First-principles data

Crystal	Symmetry	Functional	Remark	Formation enthalpy [eV atom⁻¹]
orthorhombic Pb2Si11C	Imm2	HSE	doubtful: it includes the strain energy of another functional's geometry	0.37
hexagonal TiCrB4	P6/mmm	r²SCAN	-	-0.66
Mg4Rh2CoAu	R-3m	SevenNet-0 (machine-learned potential)	-	-0.38
triclinic C10H12N2	P-1	optB86b-vdW	doubtful: it includes the strain energy of another functional's geometry	-0.08